Simulation summary

CuPd₈Y₃ in R3m | r²SCAN | average atomic basin volume of yttrium from Bader analysis 15.3 Å3 | average atomic basin volume of palladium from Bader analysis 19.1 Å3 | average atomic basin volume of copper from Bader analysis 17.0 Å3
Pd8GaSb2 in C2/m | r²SCAN | volume-normalised absorption cross-section of a small spherical particle in water over 400–700 nm 21 μm²/μm³ | volume-normalised absorption cross-section of a small spherical particle in water over 700–1350 nm 5.8 μm²/μm³
BeLiBr₃ in P2₁/m | r²SCAN+rVV10 | valence band DOS mass 4.6 mₑ | valence band effective density of states N_v at room temperature 2.5e+20 per cm³ | energy separation between the two highest valence bands 0.03 eV
PbAgNaCl₄ in Imma | r²SCAN+rVV10 shifted to the HSE06 gap | optical absorption edge at 1 μm⁻¹ (direct transitions only) 4.40 eV | computed E_onset − E_g 0.19 eV | optical absorption edge at 10 μm⁻¹ (direct transitions only) 4.83 eV | absorption coefficient at 589 nm from direct transitions 0.00 per μm | ideal solar conversion efficiency of a 0.5 micron thick PV cell without phonon-assisted absorption 0.0 %
Ru₅V₄Nb in P4/mmm | r²SCAN+SOC | magnetocrystalline anisotropy energy per unit volume 0.074 MJ/m³ | magneto-crystalline anisotropy energy E_MCA 0.032 meV per magnetic atom
NiPd2Sn4 in R-3m | r²SCAN | lightness in the CIE L*a*b* color space 83 | redness (a*) 1 | yellowness (b*) -3 | C* (CIELAB color) 3
Ti₆AgS₁₂ in C2/m | r²SCAN | ω_p 1.78 eV | Fermi velocity v_F (rms) 2.56 ×10⁵ m/s | interconnect figure of merit ρλ 42.3 ×10⁻¹⁶ Ω m² | minimum unscreened plasma frequency 1.04 eV | highest plasma frequency ω_p in any direction 2.09 eV | resistivity–mean free path product along the best axis 32.4 ×10⁻¹⁶ Ω m²
Cu₂Ni₂Ca₃As₄ in P3̄m1 | r²SCAN | ω_p 3.17 eV | Fermi velocity v_F (rms) 4.52 ×10⁵ m/s | interconnect figure of merit ρλ 24.2 ×10⁻¹⁶ Ω m² | minimum unscreened plasma frequency 0.45 eV | highest plasma frequency ω_p in any direction 3.86 eV | resistivity–mean free path product along the best axis 16.3 ×10⁻¹⁶ Ω m²
InSe₃ in P1 | r²SCAN+rVV10 | average Bader charge of In 1.10 e | average Bader charge of Se -0.37 e
Al₂In₅Zr₄ in P2/m | r²SCAN | magnetization M 0.0 μ_B/atom
LuBaSi₄N₇ in P6₃mc | r²SCAN+SOC | E_g (r2SCAN+SOC) 3.55 eV
RhRuLa₄ in P2₁/c | r²SCAN | shortest La–Ru bond length 2.82 angstrom | shortest La–Rh bond length 2.88 angstrom
Ga₆ZnAg₂ in C2/m | r²SCAN (remark: elastically unstable) | elastic tensor component C11 141 GPa | elastic tensor component C12 58.5 GPa | elastic tensor component C13 38.2 GPa | elastic tensor component C22 109 GPa | elastic tensor component C23 60.3 GPa | elastic tensor component C33 50.8 GPa
Ir₂NiS₄ in Fd3̄m | r²SCAN | maximum spin moment within an atomic sphere 0.84 Bohr magnetons
Na2BaCeSe4 in P2/m | HSE06 | computed bandgap 1.6 eV
Ba2SnSbO6 in Fm-3m | r²SCAN | ΔE_f -2.3 eV atom⁻¹
GaPd₅Y₂ in I4mm | r²SCAN | reflectivity (450 nm) 54 % | reflectivity (550 nm) 55 % | reflectivity (633 nm) 56 % | reflectivity (650 nm) 57 %
SnGaAg₅ in C2/c | r²SCAN | ω_p 5.72 eV | Fermi velocity v_F (rms) 9.06 ×10⁵ m/s | interconnect figure of merit ρλ 14.7 ×10⁻¹⁶ Ω m² | minimum unscreened plasma frequency 4.91 eV | highest plasma frequency ω_p in any direction 6.41 eV | resistivity–mean free path product along the best axis 12.5 ×10⁻¹⁶ Ω m²
Y2MnRh3Ge4 in P-4m2 | r²SCAN | average atomic basin volume of yttrium from Bader analysis 15.6 Å3 | average atomic basin volume of manganese from Bader analysis 13.6 Å3 | average atomic basin volume of rhodium from Bader analysis 20.8 Å3 | average atomic basin volume of germanium from Bader analysis 17.6 Å3
SnRhY₂ in P4/mmm | r²SCAN | ω_p 4.59 eV | Fermi velocity v_F (rms) 5.74 ×10⁵ m/s | interconnect figure of merit ρλ 14.8 ×10⁻¹⁶ Ω m² | minimum unscreened plasma frequency 4.00 eV | highest plasma frequency ω_p in any direction 4.86 eV | resistivity–mean free path product along the best axis 13.0 ×10⁻¹⁶ Ω m²
Ga₂ZnRhBa in P4/mmm | r²SCAN | interband contribution to ε_2 at 0.5 eV 2.2 | interband contribution to ε_2 at 0.75 eV 3.2 | interband contribution to ε_2 at 1 eV 5.5 | interband contribution to ε_2 at 1.25 eV 13 | interband contribution to ε_2 at 1.5 eV 16 | interband contribution to ε_2 at 2 eV 18
Ba₆P₂NS in P2₁/c | r²SCAN+rVV10 | shortest Ba–N bond length 2.73 angstrom | shortest Ba–S bond length 3.07 angstrom | shortest Ba–P bond length 3.23 angstrom
Ni₃MgSr₂Ge₄ in P4̄m2 | r²SCAN | elastic shear modulus 45.1 GPa | Young's modulus 115 GPa | Poisson's coefficient ν 0.27 | volumetric mass density 6.00 g/cm^3 | bulk modulus 83.5 GPa | Ranganathan–Ostoja-Starzewski anisotropy index 0.25
CaZr4N6 in Cmcm | r²SCAN | volume per atom 13 Å3/atom